At the HSE06 hybrid DFT level, BeCdSn2P4 [I-4] shows a calculated lowest direct bandgap of 1.59 eV, a calculated fundamental gap including spin–orbit effects of 1.55 eV and a calculated lowest direct energy gap with spin–orbit effects of 1.55 eV.

At the r²SCAN+U level, MgMo2O4 [Cm, monoclinic] shows a calculated lowest direct bandgap of 1.84 eV.

At the HSE06 hybrid DFT level, Tl6MgBr8 [Fm-3m, cubic] shows a calculated lowest direct bandgap of 3.01 eV, a calculated fundamental gap including spin–orbit effects of 2.75 eV and a calculated lowest direct energy gap with spin–orbit effects of 2.75 eV.

According to HSE06 hybrid DFT, C4H3N3 [Pc, monoclinic] has a calculated lowest direct bandgap of 5.54 eV and a calculated fundamental gap including spin–orbit effects of 5.41 eV.

According to r²SCAN+U, ZnNi2IrO6 [R3, rhombohedral] has a calculated lowest direct bandgap of 0.45 eV and a calculated fundamental gap including spin–orbit effects of 0.21 eV.

According to HSE06 hybrid DFT, AgNpBr4 [P2/m, monoclinic] has a calculated lowest direct bandgap of 3.02 eV.

According to GW (G0W0 from r²SCAN), CdCN2 (cadmium carbodiimide) [R-3m, rhombohedral] has a calculated lowest direct bandgap of 4.18 eV, a QP weight at the VBM of 0.79, a quasiparticle renormalization factor Z at the CBM of 0.83, a calculated fundamental gap including spin–orbit effects of 4.16 eV and a calculated lowest direct energy gap with spin–orbit effects of 4.16 eV.

At the r2SCAN meta-GGA level, Pb2MnPaS5 [Cmc2_1, orthorhombic] shows a calculated lowest direct bandgap of 0.33 eV and a calculated fundamental gap including spin–orbit effects of 0.06 eV.

According to r²SCAN+rVV10, Sr2CaP4 [Fdd2, orthorhombic] has a calculated lowest direct bandgap of 1.19 eV.

At the HSE06 hybrid DFT level, NaSr2CrF8 [P21/c] shows a calculated lowest direct bandgap of 5.95 eV.

At the r²SCAN+rVV10 level, PdGa2I6Br2 [C2/m, monoclinic] shows a calculated lowest direct bandgap of 1.58 eV and a calculated fundamental gap including spin–orbit effects of 1.38 eV.

According to HSE06 hybrid DFT, BaAuO2 [P6_3/mmc, hexagonal] has a calculated lowest direct bandgap of 0.58 eV.